Simulation summary

| crystal | case | functional | remark | desorption energy E_des of the volatile product [eV] |
|---|---|---|---|---|
| Si(100)-(2×1):H with one H per dimer atom | etch step (*Si)2(*SiH)SiF + HF(g) + H2O(g) → (*Si)(*SiH)SiF2 + *SiH + H2O(g) (HF breaking the Si-Si back bond, with H2O as the proton's relay; doped with P; P in place of a subsurface Si, two bonds from the site), simulation cell of 1.18 nm² | r2SCAN+rVV10 | not checked against measurements; a better way to the gas may need less; for very heavy doping, and the dopant's effect is uncertain by about 0.1 eV | 0.41 |
| TMS-functionalized amorphous SiO2 with 2.1 O-TMS groups/nm² and 2.1 OH groups/nm² | etch step (*O)3Si(OSi(CH3)3) + HF(g) + NH3(g) → (*O)2SiF(OSi(CH3)3) + *OH + NH3(g) (HF breaking the Si-O back bond, with NH3 as the proton's relay), reacting Si initially has O nearest neighbors at 1.59, 1.61, 1.65 and 1.65 Å and loses its bond to the one at 1.61 Å, 1.45 nm² cell | HSE06-D3(BJ)//r2SCAN+rVV10 | not checked against measurements; a better way to the gas may need less; one patch of a glass that a learned potential made; one site of one small amorphous model | 0.64 |